Simulation summary

compound	case	theory	remark	result
the reaction Ti(N(CH3)2)* → Ti* + N(CH3)2* on Al-terminated Al3Ti(110)	-	harmonic transition-state theory on optB88-vdW//rev-vdW-DF2	the same calculation in rev-vdW-DF2 missed its lab check on barriers; the program warned about an electronic state	log₁₀ of the forward rate constant kf (s⁻¹) at 200 °C 3.6; log₁₀ of the forward rate constant kf (s⁻¹) at 300 °C 5.2; log₁₀ of the forward rate constant kf (s⁻¹) at 400 °C 6.3; 300 °C reverse rate constant per site at unit coverages, log10(k/s⁻¹) 9.1
the reaction CH3CN* + O* → CH2CN* + OH* on Co(0001)	-	harmonic transition-state theory on RPBE//rev-vdW-DF2	-	log10 of the forward rate constant in s⁻¹ at 200 °C, per site at unit coverages -0.7; log10 of the forward rate constant in s⁻¹ at 300 °C, per site at unit coverages 1.7; log10 of the forward rate constant in s⁻¹ at 400 °C, per site at unit coverages 3.3; 300 °C reverse rate constant per site at unit coverages, log10(k/s⁻¹) 7.9
*Ru(CH2CHCHCH2) → *Ru(CH2CHCHCH) + *H over Ru(10-15)	-	harmonic transition-state theory on RPBE//rev-vdW-DF2	-	log₁₀ of the forward rate constant kf (s⁻¹) at 200 °C 7.3; log₁₀ of the forward rate constant kf (s⁻¹) at 300 °C 8.3; log₁₀ of the forward rate constant kf (s⁻¹) at 400 °C 9.0; 300 °C reverse rate constant per site at unit coverages, log10(k/s⁻¹) 5.6
Al(CH3)Cl* dissociation to Al(CH3)* + Cl* on the IrAl(110) surface exposing both Al and Ir	-	harmonic transition-state theory on r²SCAN+rVV10//rev-vdW-DF2	the same calculation in rev-vdW-DF2 missed its lab check on barriers	log₁₀ of the forward rate constant kf (s⁻¹) at 200 °C 11.0; log₁₀ of the forward rate constant kf (s⁻¹) at 300 °C 11.3; log₁₀ of the forward rate constant kf (s⁻¹) at 400 °C 11.5; 300 °C reverse rate constant per site at unit coverages, log10(k/s⁻¹) 10.8
reaction Rh(C2H4)2(acac)* → Rh(CH3C(O)CHC(CH2)O)(C2H4)2* + H* on Rh(211)	acac: acetylacetonate	harmonic transition-state theory on rev-vdW-DF2	this method missed its lab check on barriers	log₁₀ of the forward rate constant kf (s⁻¹) at 200 °C 9.8; log₁₀ of the forward rate constant kf (s⁻¹) at 300 °C 10.3; log₁₀ of the forward rate constant kf (s⁻¹) at 400 °C 10.6; 300 °C reverse rate constant per site at unit coverages, log10(k/s⁻¹) -3.4; log10 of the reactive sticking coefficient at 300 °C 0.0
scission of surface-bound Al(C2H5)Cl2 into surface-bound AlCl2 and C2H5 on the Al/Co termination of CoAl(110)	-	harmonic transition-state theory on RPBE//rev-vdW-DF2	-	log₁₀ of the forward rate constant kf (s⁻¹) at 200 °C 4.3; log₁₀ of the forward rate constant kf (s⁻¹) at 300 °C 5.6; log₁₀ of the forward rate constant kf (s⁻¹) at 400 °C 6.5; 300 °C reverse rate constant per site at unit coverages, log10(k/s⁻¹) 4.6; log10 of the reactive sticking coefficient at 300 °C -5.6
the reaction Ni(Me-amd)* + O* → Ni(CH3NC(CH3)NCH2)* + OH* on Ni(111)	Me-amd: N,N'-dimethylacetamidinate	harmonic transition-state theory on rev-vdW-DF2	this method missed its lab check on barriers	log10 of the forward rate constant in s⁻¹ at 200 °C, per site at unit coverages 1.6; log10 of the forward rate constant in s⁻¹ at 300 °C, per site at unit coverages 3.6; log10 of the forward rate constant in s⁻¹ at 400 °C, per site at unit coverages 4.9; 300 °C reverse rate constant per site at unit coverages, log10(k/s⁻¹) 2.6
reaction Mo(N(CH3)2)3* → Mo(N(CH3)2)2* + N(CH3)2* on Mo(111)	-	harmonic transition-state theory on rev-vdW-DF2	this method missed its lab check on barriers	log₁₀ of the forward rate constant kf (s⁻¹) at 200 °C 12.1; log₁₀ of the forward rate constant kf (s⁻¹) at 300 °C 12.3; log₁₀ of the forward rate constant kf (s⁻¹) at 400 °C 12.3; 300 °C reverse rate constant per site at unit coverages, log10(k/s⁻¹) 6.4
RuI2* → RuI* + I* on Ru/Si-terminated RuSi(110) with the CsCl structure	-	harmonic transition-state theory on r²SCAN+rVV10//rev-vdW-DF2	the same calculation in rev-vdW-DF2 missed its lab check on barriers	log₁₀ of the forward rate constant kf (s⁻¹) at 200 °C 6.8; log₁₀ of the forward rate constant kf (s⁻¹) at 300 °C 7.8; log₁₀ of the forward rate constant kf (s⁻¹) at 400 °C 8.5; 300 °C reverse rate constant per site at unit coverages, log10(k/s⁻¹) 11.1
the reaction SiH3F* → SiH2F* + H* on Mo/Si-terminated tetragonal MoSi2(110)	-	harmonic transition-state theory on optB88-vdW//rev-vdW-DF2	the same calculation in rev-vdW-DF2 missed its lab check on barriers; it probably has a faster way to split	log₁₀ of the forward rate constant kf (s⁻¹) at 200 °C 12.8; log₁₀ of the forward rate constant kf (s⁻¹) at 300 °C 12.8; log₁₀ of the forward rate constant kf (s⁻¹) at 400 °C 12.8; 300 °C reverse rate constant per site at unit coverages, log10(k/s⁻¹) 11.8; log10 of the reactive sticking coefficient at 300 °C 0.0
elementary step Ti(CH3C(CH3)O)* ⟶ Ti* + CH3C(CH3)O* on N/Ti-terminated TiN(100)	-	harmonic transition-state theory on RPBE//rev-vdW-DF2	-	log₁₀ of the forward rate constant kf (s⁻¹) at 200 °C -7.3; log₁₀ of the forward rate constant kf (s⁻¹) at 300 °C -3.9; log₁₀ of the forward rate constant kf (s⁻¹) at 400 °C -1.4; 300 °C reverse rate constant per site at unit coverages, log10(k/s⁻¹) 13.1
surface reaction Mo(NH)Cl(ads) → Mo(NH)(ads) + Cl(ads) on the Mo/N-terminated (001) plane of β-Mo2N	-	harmonic transition-state theory on RPBE//rev-vdW-DF2	-	log₁₀ of the forward rate constant kf (s⁻¹) at 200 °C 0.2; log₁₀ of the forward rate constant kf (s⁻¹) at 300 °C 2.3; log₁₀ of the forward rate constant kf (s⁻¹) at 400 °C 3.8